At the r2SCANh level, MgZn2-type Fe2Sc shows a spin moment of scandium of 0.83 μ_B and a spin moment of iron of 2.86 μ_B.